Calculated properties

amorphous In-Ga-Zn oxide (In:Ga:Zn = 3:1:1), In atom (bonded to 6 O; 3.87 Å from the defect) at an O vacancy (charge +2; the missing O was bonded to 2 In and 2 Zn; nearest metals Zn at 2.2 Å, In at 2.5 Å, Zn at 2.6 Å, In at 2.7 Å and Zn at 3.6 Å) by LAK on r²SCAN geometries (remark: such values missed their lab check, which had only other elements; a learned potential made the glass) → ¹¹⁵In nuclear quadrupole coupling constant (C_Q) 139 MHz
gaseous ZrCp(NH2), name: amido(cyclopentadienyl)zirconium by binary-encounter-Bethe (BEB) theory on G0W0 levels//ωB97X-D3(BJ) (remark: not checked against measurements) → total EI cross section (8 eV) 1.10 Å², total EI cross section (10 eV) 2.45 Å², total EI cross section (12 eV) 4.15 Å², total EI cross section (15 eV) 6.88 Å², total EI cross section (20 eV) 11.3 Å², total EI cross section (30 eV) 17.1 Å²
CH$_{3}$CH$_{2}$I* → CH$_{2}$CH$_{2}$I* + H* on Ru(0001) with 3.1 Me-amd per nm², 1.59 nm² cell, Me-amd: N,N'-dimethylacetamidinate by r²SCAN+rVV10//rev-vdW-DF2 (remark: the same calculation in rev-vdW-DF2 missed its lab check on clean surfaces' barriers; only an estimate, as no saddle converged; a reactant or product has no intact minimum; the clean surface's cell may differ in width; the clean surface's value is doubtful; further bonds break past the saddle) → TS energy shift, covered minus clean surface, gas-referenced 1.37 eV
Zn2SnO4 (P4122) with Cl on 6.25% of the O sites (3.1×10²¹ cm⁻³), periodic array of neutral dopants, site beside 3 Zn and 1 Sn, at the undoped r2SCAN lattice, no spin-orbit coupling by HSE06 on r²SCAN geometries (remark: not checked against measurements) → Fermi level position above the CBM (pristine host, same electron density, compensating jellium) 2.056 eV
interstitial H in amorphous In-Hf-Zn oxide (In:Hf:Zn = 3:1:2), mean over samples by HISS + transition-state theory with r²SCAN prefactors (remark: a learned potential made the glass; the activation energy is too high, to judge by measurements on In-Ga-Zn oxides) → activation energy of the defect diffusion coefficient, charge +1, 100–400 °C 1.31 eV
O vacancy in amorphous In2O3 (in cells of 150 atoms), mean over sites, E$_{F}$ = E$_{CBM}$, vs. ½O$_{2}$ by r²SCAN (remark: a learned potential made the glass; not checked against measurements) → E$_{form}$, charge state +2 1.26 eV
aqueous-phase reaction of HF$_{2}$⁻ with SiH(SiH$_{3}$)$_{2}$-SiH$_{3}$ (Si cluster model) that breaks the Si-Si bond, 1 supplementary explicit water, [etchant] 1 mol/L, associative route offered as an alternative to the lowest one found by DLPNO-CCSD(T)/CBS//B3LYP-D4 plus ωB97M-V/SMD solvation (remark: this method missed its lab check; with so few waters the barrier may be far off) → free energy of activation ΔG$_{act}$ (25 °C, max. rise from reactants or any prior minimum) 134.6 kJ mol⁻¹
first intermediate in the aqueous cleavage of the Si-H bond of SiH(OH)2-H by OH⁻, 3 further explicit waters, etchant at 1 mol/L, associative path; at this point: adduct by B3LYP-D4/C-PCM → internuclear distance of the scissile Si–H bond to the leaving group 1.519 Å
intermediate in the aqueous HF/H$_{3}$O⁺ etching of SiGe, modelled as Si-Ge bond cleavage in the SiH$_{2}$(OH)-GeH$_{3}$ cluster, 3 further explicit waters, etchant at 1 mol/L, its parts already together, associative path; at this point: adduct by ωB97M-V/SMD//B3LYP-D4 → WBI of the Si–Ge bond to the leaving group 0.80, IAO atomic charge at the Si centre 1.06 e, leaving-germanium IAO charge 0.02 e, Wiberg bond order of the new Si–F bond 0.34
SnO2 (P42/mnm) with Se on 3.12% of the O sites (1.7×10²¹ cm⁻³), periodic array of neutral dopants, at the undoped r2SCAN lattice, site symmetry m, no spin-orbit coupling by r²SCAN (remark: not checked against measurements; another form is close in energy, and other methods may prefer it) → dopant-induced VB edge shift (host-core reference) -0.146 eV, unfolded spectral weight of the valence band maximum 78 %, selenium character of the valence band edge 2.3 %, energy shift of the bottom of the conduction band on doping, with the cores of the host atoms lined up 0.185 eV, unfolded spectral weight of the conduction band minimum 93 %, Se contribution to the conduction band minimum 3.7 %
polar orthorhombic (Pca21) HfO2 with Sc on 6.25% of the cation sites and compensating vacancies on 1.56% of the O sites, (111) film at +1% biaxial strain, one quasi-random Hf30Sc2O63 cell, uniform polarization reversal with the polar and spacer layers swapping roles by LDA (remark: not checked against measurements) → ΔE(reversed − initial), same dopant site occupancy 10.7 meV per formula unit, spontaneous polarization P$_{s}$ (half the switched charge along c) 50.6 μC/cm²
gas-phase reaction SnCl$_{2}$F$_{2}$ + HF → SnClF$_{3}$ + HCl by CCSD(T)//ωB97X-D3(BJ) → enthalpy of reaction at 298 K 34.8 kJ mol⁻¹
oxidative attack of H$_{2}$O$_{2}$ on the Si–Si bond of the SiGeSn model cluster Si(SiH$_{3}$)(SnH$_{3}$)(OH)-SiH$_{3}$ in aqueous solution, stepwise oxidation mechanism, 3 additional explicit waters, etchant concentration 1 mol/L by PBE0-D3(BJ)/SMD//B3LYP-D4 (remark: this method missed its lab check) → free energy of activation ΔG$_{act}$ (25 °C, max. rise from reactants or any prior minimum) 96.2 kJ mol⁻¹, log10(k$_{Eyring}$/s⁻¹) per bond at 25 °C with 1 mol/L etchant -4.1
α-cristobalite SiO2(101) with 4.9 single silanols per nm², reaction O-Mn(EtCp)* + NH3 → O-Mn(NH2)* + EtCpH (co-reactant's ligand exchange; following O-H* + Mn(EtCp)2 → O-Mn(EtCp)* + EtCpH; the grafted Mn is bonded to one O and one OH of the surface), 1.63 nm² cell by rev-vdW-DF2//r²SCAN+rVV10 (remark: r2SCAN+rVV10 missed its lab check on barriers; a lower path may exist; other bonds change too) → reverse barrier height with respect to the products in their adsorbed state 1.47 eV
OsAl (Pm$\bar{3}$m, cubic), Na diffusion by exchange with a vacancy, Al-substitutional, in a pair with V_Al, rich limits at Δμ$_{i}$ = 0 or zero vacancy formation energy, whichever is reached first, without other compounds by r²SCAN (remark: this method missed its lab check; a lower, disordered structure isn't counted; diffusion in real samples may be far faster) → diffusion activation energy at the equilibrium vacancy concentration under Os-rich conditions 5.13 eV, diffusion activation energy at the equilibrium vacancy concentration under Al-rich conditions 6.02 eV
sinoite (Si$_{2}$N$_{2}$O), interstitial He atom, minimum-energy geometry along the jump path by GGA-PBEsol (remark: not checked against measurements) → algebraically smallest eigenvalue of P$_{ij}$, the elastic dipole tensor, in the 0 charge state (positive if the crystal expands) 2.1 eV, intermediate eigenvalue of the elastic dipole tensor in charge state 0 (positive for lattice expansion) 2.4 eV, largest principal value of the elastic dipole tensor in charge state 0 (positive for lattice expansion) 3.6 eV